Computed values

compound  space group  system  theory  result
orthorhombic Pt7Ni5  Pmm2, No. 25  ε_biax = +2% in the (010) plane  PBEsol  lattice constant a 2.749 Å; lattice constant b 7.872 Å; lattice constant c 7.548 Å; density 16.87 g/cm³; mean distance to the nearest neighbour 2.571 Å; shortest distance from Ni to its first shell of neighbours 2.551 Å
orthorhombic MoIr  Pnma, No. 62  -1% uniaxial strain parallel to [001]  r2SCAN  lattice constant a 9.643 Å; lattice constant b 4.439 Å; lattice constant c 5.512 Å; density 16.22 g/cm³; mean distance to the nearest neighbour 2.716 Å; shortest distance from Ir to its first shell of neighbours 2.709 Å